- ordered Zr0.5Ti0.5Fe (P4/mmm): r2SCAN unscreened plasma energy of free electrons 5.51 eV, lowest plasmon 15.39 eV, sunlight absorbed by an opaque piece 42 %, daylight through a 10 nm film 23 %, width of hyperbolic range 0.00 eV, mean interband ε2 from 800 to 2500 nm 23
- Al4Cu15Si (P4/mmm): r2SCAN unscreened plasma energy of free electrons 7.67 eV, least unscreened plasma energy over polarisations 7.10 eV, lowest plasmon 17.98 eV, plasmonic quality −ε1/ε2 at 633 nm 1.7, sunlight absorbed by an opaque piece 23 %, daylight through a 10 nm film 46 %
- B3Ni6Zn (Cmc21): r2SCAN unscreened plasma energy of free electrons 2.64 eV, least unscreened plasma energy over polarisations 1.96 eV, lowest plasmon 14.83 eV, plasmonic quality −ε1/ε2 at 633 nm 0.18, sunlight absorbed by an opaque piece 42 %, daylight through a 10 nm film 30 %
- Ca3LaAl8 (R3m): r2SCAN unscreened plasma energy of free electrons 4.19 eV, least unscreened plasma energy over polarisations 3.90 eV, lowest plasmon 13.17 eV, plasmonic quality −ε1/ε2 at 633 nm 0.24, sunlight absorbed by an opaque piece 35 %, daylight through a 10 nm film 20 %
- Mg5Y4 (I4/mmm): r2SCAN unscreened plasma energy of free electrons 2.35 eV, least unscreened plasma energy over polarisations 2.26 eV, lowest plasmon 11.30 eV, plasmonic quality −ε1/ε2 at 633 nm 0.55, sunlight absorbed by an opaque piece 37 %, daylight through a 10 nm film 31 %
- SrMgCu2Zn (Imm2): r2SCAN unscreened plasma energy of free electrons 5.60 eV, least unscreened plasma energy over polarisations 5.54 eV, lowest plasmon 10.76 eV, plasmonic quality −ε1/ε2 at 633 nm 1.4, sunlight absorbed by an opaque piece 24 %, daylight through a 10 nm film 40 %
- Co2NbIn (Fm-3m): r2SCAN unscreened plasma energy of free electrons 2.98 eV, lowest plasmon 14.67 eV, sunlight absorbed by an opaque piece 46 %, daylight through a 10 nm film 10 %, mean interband ε2 from 800 to 2500 nm 12
- Au4Li15 (I-43d): r2SCAN unscreened plasma energy of free electrons 3.26 eV, lowest plasmon 4.02 eV, width of clear window above plasmon 0.17 eV, plasmonic quality −ε1/ε2 at 633 nm 1.8, sunlight absorbed by an opaque piece 18 %, daylight through a 10 nm film 42 %
- Rh5Sc4Ti (P4/mmm): r2SCAN unscreened plasma energy of free electrons 3.70 eV, lowest plasmon 10.90 eV, plasmonic quality −ε1/ε2 at 633 nm 0.28, sunlight absorbed by an opaque piece 43 %, daylight through a 10 nm film 41 %, width of hyperbolic range 0.00 eV
- CuIrMg3Y3Zn (P-6): r2SCAN unscreened plasma energy of free electrons 3.64 eV, least unscreened plasma energy over polarisations 3.11 eV, lowest plasmon 12.67 eV, plasmonic quality −ε1/ε2 at 633 nm 0.46, sunlight absorbed by an opaque piece 35 %, daylight through a 10 nm film 27 %
- NdNi2Ge2 (I4/mmm): r2SCAN unscreened plasma energy of free electrons 4.81 eV, least unscreened plasma energy over polarisations 4.38 eV, lowest plasmon 15.72 eV, sunlight absorbed by an opaque piece 47 %, daylight through a 10 nm film 40 %, width of hyperbolic range 0.00 eV
- Ca2Cu3Ga4Zn (P-4m2): r2SCAN unscreened plasma energy of free electrons 6.37 eV, least unscreened plasma energy over polarisations 5.79 eV, lowest plasmon 13.06 eV, plasmonic quality −ε1/ε2 at 633 nm 0.83, sunlight absorbed by an opaque piece 27 %, daylight through a 10 nm film 31 %
- CSc2SnTi (P4/mmm): r2SCAN unscreened plasma energy of free electrons 2.71 eV, least unscreened plasma energy over polarisations 2.40 eV, lowest plasmon 7.95 eV, sunlight absorbed by an opaque piece 55 %, daylight through a 10 nm film 26 %, width of hyperbolic range 0.00 eV
- Co4VZr (F-43m): r2SCAN unscreened plasma energy of free electrons 2.99 eV, lowest plasmon 9.62 eV, plasmonic quality −ε1/ε2 at 633 nm 0.18, sunlight absorbed by an opaque piece 36 %, daylight through a 10 nm film 18 %, mean interband ε2 from 800 to 2500 nm 61
- HfRh4VZn2 (P4/mmm): r2SCAN unscreened plasma energy of free electrons 2.61 eV, least unscreened plasma energy over polarisations 2.49 eV, lowest plasmon 15.21 eV, sunlight absorbed by an opaque piece 45 %, daylight through a 10 nm film 21 %, width of hyperbolic range 0.00 eV
- MoV3W2 (Cmmm): r2SCAN unscreened plasma energy of free electrons 6.40 eV, least unscreened plasma energy over polarisations 5.81 eV, lowest plasmon 10.78 eV, plasmonic quality −ε1/ε2 at 633 nm 0.08, sunlight absorbed by an opaque piece 35 %, daylight through a 10 nm film 17 %
- Hf6RuSn2 (P-62m): r2SCAN unscreened plasma energy of free electrons 3.85 eV, least unscreened plasma energy over polarisations 1.97 eV, lowest plasmon 17.28 eV, sunlight absorbed by an opaque piece 45 %, daylight through a 10 nm film 25 %, width of hyperbolic range 0.00 eV
- Al4GdMo2 (I4/mmm): r2SCAN unscreened plasma energy of free electrons 3.57 eV, least unscreened plasma energy over polarisations 3.38 eV, lowest plasmon 16.89 eV, sunlight absorbed by an opaque piece 46 %, daylight through a 10 nm film 27 %, width of hyperbolic range 0.00 eV
- InLa2Sb (Cmcm): r2SCAN+rVV10 unscreened plasma energy of free electrons 1.95 eV, least unscreened plasma energy over polarisations 0.74 eV, lowest plasmon 12.25 eV, sunlight absorbed by an opaque piece 58 %, daylight through a 10 nm film 33 %, width of hyperbolic range 0.00 eV
- AlCrIr2 (P4/mmm): r2SCAN unscreened plasma energy of free electrons 4.34 eV, least unscreened plasma energy over polarisations 3.70 eV, lowest plasmon 17.80 eV, sunlight absorbed by an opaque piece 42 %, daylight through a 10 nm film 19 %, width of hyperbolic range 0.00 eV
- La3BC2Br2 (Pnma): r2SCAN unscreened plasma energy of free electrons 1.63 eV, least unscreened plasma energy over polarisations 0.39 eV, lowest plasmon 14.19 eV, sunlight absorbed by an opaque piece 64 %, daylight through a 10 nm film 67 %, width of hyperbolic range 0.87 eV
- AuC2PSc4 (P-6m2): r2SCAN unscreened plasma energy of free electrons 2.68 eV, least unscreened plasma energy over polarisations 0.49 eV, lowest plasmon 12.55 eV, sunlight absorbed by an opaque piece 51 %, daylight through a 10 nm film 18 %, width of hyperbolic range 0.04 eV
- Au5Zr (P-62m): r2SCAN unscreened plasma energy of free electrons 5.16 eV, lowest plasmon 10.70 eV, sunlight absorbed by an opaque piece 46 %, daylight through a 10 nm film 28 %, width of hyperbolic range 0.00 eV, mean interband ε2 from 800 to 2500 nm 20
- BiLa4S2Sb (P2/m): r2SCAN+rVV10 unscreened plasma energy of free electrons 3.26 eV, least unscreened plasma energy over polarisations 3.17 eV, lowest plasmon 10.98 eV, sunlight absorbed by an opaque piece 64 %, daylight through a 10 nm film 49 %, width of hyperbolic range 0.00 eV